First-principles data

The N_O-La_Hf complex in ferroelectric orthorhombic HfO₂ (in its lowest form at each charge) was studied in HSE06 (remark: the supercell may bias an open shell's anisotropy; not checked against measurements), where its formation energy shift per percent of tensile biaxial (001) strain, q = +1, at E_F = E_V equals -252 meV/% and its strain sensitivity of the charged-state formation energy at the VBM, q = +1, uniaxial tensile stress along [100], signed per unit tensile strain equals -118 meV/%. O trapped at a vacancy of Si in CoSi2 (space group Fm-3m) (O next to 1 Si and 2 Co, including the vacancy's formation, O taken from H2O with release of H2, removed Si referred to the pure element) was studied in r2SCAN+rVV10 on rescaled r2SCAN geometries (remark: not checked against measurements), where its solution energy E_sol excluding zero-point energy equals 3.38 eV and its solution energy including r2SCAN zero-point energy equals 3.16 eV. Within B3LYP-D4/C-PCM, the second transition state in the aqueous cleavage of the Si-Si bond of SiF3-SiH2PH2 (a cluster model of phosphorus-doped silicon) by F⁻ (3 further explicit waters, etchant at 1 mol/L, associative path; at this point: Si-O forms) is found to have a d(Si–Si) for the bond to the leaving group of 2.357 Å, an imag. freq. (abs. value) of 71 cm-1, a Si-O distance (forming bond) of 2.522 Å and a bond angle between the attacking and departing groups of 78 degrees. Within HSE06 on r2SCAN geometries, a Zn atom (bonded to 4 O; 3.24 Å from the defect) at an O vacancy holding one H (charge -1; as H on metal; the missing O was bonded to 1 In, 1 Ga and 1 Zn; nearest metals Ga at 1.6 Å, Zn at 1.7 Å, In at 2.5 Å, Zn at 3.2 Å and Ga at 3.2 Å) in amorphous In-Ga-Zn-O (In:Ga:Zn = 1:2:1) (remark: such values missed their lab check; a learned potential made the glass; metals trap two of the electrons, and in HSE06 such forms are almost never as stable as charge +1) is found to have a ⁶⁷Zn quadrupolar coupling constant C_Q of 27.0 MHz.